{"formula": "YMoN3", "sg": "Ama2, #40", "xc": "MN15", "calculated smallest direct gap [eV]": 4.076}
{"formula": "Ca2AsI", "sg": "R-3m, #166", "xc": "HSEsol", "calculated smallest direct gap [eV]": 2.486}